SrO-terminated SrVO3(001) top electrode / P4mm BaTiO3(001) / SrO-terminated SrRuO3(001) bottom electrode stack in short circuit, 17 cation planes thick, ending in TiO2, cubic perovskite SrRuO3 and cubic perovskite SrVO3 strained to fit the film, abrupt single-domain model, polarized away from the top interface, at the interface that the polarization points away from by r²SCAN+rVV10 (remark: not checked against measurements) -> number of contacts per unit area between film Ti and electrode Sr atoms 25.4 per nm², smallest interatomic separation between film-side Ti and electrode-side Sr 3.41 Å, average Ti(film)–Sr(electrode) contact distance 3.41 Å, number of contacts per unit area between film Ba and electrode Sr atoms 6.4 per nm², smallest interatomic separation between film-side Ba and electrode-side Sr 3.92 Å, average Ba(film)–Sr(electrode) contact distance 3.92 Å